Computed values

We ran rev-vdW-DF2 on Cl loss from SiCl₂CH₃* to give SiClCH₃* and Cl* on the Si-terminated (210) facet of TiSi (axis convention b < c < a) and found that its Si-Cl distance in the transition state (breaking bond) is 2.88 Å, its magnitude of the transition state's imaginary frequency (rigid slab) is 106 cm-1, its net Bader charge on the adsorbate in the transition state is -0.82 e and its zero-point correction to the forward barrier is -0.02 eV.

We ran r2SCAN on an O atom (neighbours Ga at 2.00 Å (which has 4 O), Zn at 2.08 Å (4 O), In at 2.09 Å (4 O), Zn at 2.14 Å (4 O); 3.72 Å from the defect) at interstitial H (charge -1; as H on metal; nearest metals Zn at 1.6 Å, Ga at 1.9 Å, Zn at 2.7 Å, Zn at 3.0 Å and Zn at 3.6 Å) in InGaZnO₄ (amorphous) (remark: such values missed their lab check; a learned potential made the glass; usually not the lowest form at this charge) and found that its quadrupole coupling C_Q of ¹⁷O is -2.81 MHz and its field-gradient asymmetry η is 0.69.

We ran PBE0-D3(BJ)/SMD//B3LYP-D4 on the wet chemical oxidation of the Si-Si bond in silicon (cluster model SiH₂(OH)-SiH₂F) by aqueous HO₂⁻ (3 more waters included explicitly, 1 mol dm⁻³ etchant, oxidation proceeds stepwise) (remark: this method missed its lab check; the change with temperature is unreliable) and found that its log10 of the Eyring rate per bond in s⁻¹ (80 °C, 1 mol/L of etchant) is 9.7.

When N₂H₄ adsorbed on fluorinated monoclinic HfO₂(001) with 7.6 bridging F per nm² (adsorbed without dissociation, 0.95/nm²) is calculated with rev-vdW-DF2//r²SCAN+rVV10 (remark: not checked against measurements; one of several forms of this termination; the surface is metastable, as it has a lower form), the adsorption energy (negative if bound) is -1.93 eV.

We ran transition-state theory on optB88-vdW//r²SCAN+rVV10 on the reaction [C5H13O2Si]* + HfCl4 → Cl* + [C5H13O2Si]HfCl3* at a full inhibitor layer of trimethoxy(propyl)silane (bound by Si(nPr)(OMe)3 + H* → SiC5H13O2* + CH4O; 2.3 per nm²), less one molecule per cell, on monoclinic ZrO₂(1̄11), hydroxylated (4.5 bridging OH per nm²) (cell footprint 1.33 nm², gas pressure set to 10 Pa) (remark: not checked against measurements; with estimated vibrations) and found that its log10 of the rate constant of the reaction from the adsorbed state in s⁻¹ (250 °C) is -18.1.

When Ge_Si in α-quartz O₂Si (charge -1, spin 1/2, about C1 symmetry, nucleus: Si with 4 O at 1.58 to 1.63 Å, 3.22 Å from the atom with the most spin) is calculated with HSE06 (remark: a lower, rearranged state exists; the isotropic part lacks core polarization), the principal ²⁹Si hyperfine value (smallest in size) is -25.2 MHz, the principal ²⁹Si hyperfine value (middle in size) is -25.2 MHz and the principal ²⁹Si hyperfine value (largest in size) is -28.9 MHz.

We ran detailed balance with unit sticking on rev-vdW-DF2 on the NH₃–MoSi₂(110) adsorption system (tetragonal substrate, molybdenum/silicon surface termination) (remark: this method missed its lab check on binding energies) and found that its log10 of the desorption rate constant in s⁻¹ (200 °C) is 3.6, its log10 of the desorption rate constant in s⁻¹ (300 °C) is 5.6 and its log10 of the desorption rate constant in s⁻¹ (400 °C) is 7.0.

We ran rev-vdW-DF2 on c-CCH(O)CHCHCH/Ru(101̄5) and found that its net Bader charge on the adsorbate is -1.08 e, its work function change on adsorption (one adsorbate per 1.35 nm²) is -0.34 eV and its highest harmonic wavenumber of the adsorbate is 3060 cm-1.

When Ca5Pd6Ge6 (Im-3m) (r2SCAN structure) is calculated with r²SCAN + spin-orbit coupling, the ballistic conductance per area (across the (001) plane) is 0.345 ×10¹⁵ S/m², the ballistic conductance per area (across the (110) plane) is 0.353 ×10¹⁵ S/m² and the ballistic conductance per area (across the (111) plane) is 0.323 ×10¹⁵ S/m².

When polar orthorhombic (Pca21) ZrO2 with Ce on 12.5% of the cation sites ((111) film at +2% biaxial strain, one quasi-random Zr28Ce4O64 cell) is calculated with r²SCAN+rVV10, the mean Born effective charge of Ce is 5.53 e, the mean Born effective charge of Zr is 5.43 e and the mean Born effective charge of O is -2.72 e.

When a parallel bilayer of CdI2-type CaCl2 on InSe in AbbA BcA stacking (registry given bottom first, anions in caps, strained to a shared lattice constant a) is calculated with LDA (remark: not checked against measurements), the interlayer spacing between the facing atomic planes is 2.937 Å, the electrostatic potential step (vacuum above minus below) is 142.8 mV, the interlayer shear mode of rigid layers is 17.2 cm-1 and the interlayer breathing mode of rigid layers is 33.9 cm-1.

We ran PBE0-D3(BJ) on gaseous MoO(OiPr)4 and found that its shortest Mo-O distance (centre to ligand) is 1.667 Å, its longest Mo-O distance (centre to ligand) is 1.903 Å, its intrinsic atomic orbital charge on the central Mo is 1.86 e and its Bader charge on the central Mo is 2.81 e.